1. BaCO3 [P-6c2]: DFT (r2SCAN) volumetric mass density 3.56 g cm⁻³, formation energy with respect to competing phases 158 meV per atom, atomisation energy per atom 5.93 eV atom⁻¹ [experiment: BaCO3 (Pnma): density = 4.3 g/cm³ (288 K)]
2. Ni2AlZr2N5 [I4/mmm]: DFT (r2SCAN) volumetric mass density 6.38 g cm⁻³, formation energy with respect to competing phases 268 meV per atom, atomisation energy per atom 5.73 eV atom⁻¹, electronic density of states at the Fermi level N(EF) 0.29 per eV per atom
3. In4SnTe3 [I4/mcm]: r2SCAN+rVV10 volumetric mass density 6.68 g cm⁻³, formation energy with respect to competing phases 112 meV per atom, atomisation energy per atom 2.91 eV atom⁻¹, electronic density of states at the Fermi level N(EF) 0.07 per eV per atom
4. ScAlSiO5 [Pnnm]: DFT (r2SCAN) atomic volume 12 A^3/atom